Q: What does r²SCAN+rVV10 give for the neutral Sb_i defect in Sn4Sb3Te (No. 65) (32-atom supercell)?
A: The electronic DOS in a window of about ±0.4 eV centered on the Fermi energy is 0.409 states/eV per atom.

Q: What does AM05 give for the neutral Pd_Mg defect (next to 2 Ca, 9 Mg and 1 Pd) in Ca-Mg-Pd compound CaMg11Pd (No. 2) (26-atom supercell)?
A: The electronic DOS in a window of about ±0.4 eV centered on the Fermi energy is 0.488 states/eV per atom.